Simulation summary

When FeMn2Ni (P2/m) is calculated with LDA (remark: doubtful), the DOS within ~0.2 eV of EF is 1.288 states/eV per atom, the average Fermi velocity is 2.447 10⁵ m/s, the spin polarization around the Fermi energy is 5.84 % and the maximum spin magnetic moment on a single atom is 1.165 μB. When WS2 (P-6m2) (-0.75% biaxial strain in the (0001) plane) is calculated with r2SCAN+D3(BJ), the electron effective mass m* is 0.54 m_e. We ran MS-B86bl on Ta6SiC2 (P-6) and found that its V/N is 14 Å³/atom. When Ta2WGe2 (tantalum tungsten germanide) (P4/mbm) is calculated with rev-vdW-DF2 (remark: without LO-TO splitting), the maximum zone-center phonon frequency (no LO-TO splitting) is 277 1/cm. We ran SevenNet-0 (machine-learned potential) on Ag3Br3Cs2I2 (C2/m) and found that its V/N is 39 Å³/atom. We ran GGA-PBEsol on La6O6S2Se (P-31m) and found that its hole eff. mass (directional harmonic avg.) is 1.266 m_e. We ran r²SCAN on Sb2CuTe4 (P3m1) and found that its DOS within ~0.2 eV of EF is 0.436 states/eV per atom. We ran HSE on Sr2CrTaO6 (strontium chromium tantalum oxide) (P4/mcc) (remark: not the ground state) and found that its maximum spin magnetic moment on a single atom is 2.805 μB and its median optical transition energy is 9.495 eV. We ran HSE on CoPd3 intermetallic (Cmmm) and found that its magnetization M is 0.8 μ_B/atom. Experimentally, CoPd3 (phase not stated) has a saturation moment per atom of 0.84 μB. When CoGe2Ni7Si2 (Pm) (under biaxial strain of -1% in the (010) plane) is calculated with PET-OMat-S (machine-learned potential), the strain-induced change in total energy is 1.674 meV atom⁻¹ and the half-trace of the in-plane stress tensor (compression negative) is -2.394 GPa. We ran TASK on Ti7Bi intermetallic (I4/mmm) and found that its DOS within ~0.2 eV of EF is 0.995 states/eV per atom. We ran r2SCANh on ordered Cd0.75Hg0.25S (Amm2) and found that its calculated Eg is 1.6 eV. When FePt3 (I4/mmm) (-0.75% biaxial strain in the (001) plane) is calculated with EAM (force field), the strain-induced change in total energy is 1.174 meV atom⁻¹ and the half-trace of the in-plane stress tensor (compression negative) is -1.819 GPa. We ran HSE06@PBE on F6InSb (R-3) and found that its calculated Eg is 4.3 eV. When AsGa5N2P2 (C2) (C2 ordering) is calculated with r²SCAN, the calculated Eg is 0.9 eV. We ran MS-PBEl on Ba2TaPbO6 (barium tantalum lead oxide) (P4/mmm) and found that its DOS within ~0.2 eV of EF is 0.077 states/eV per atom.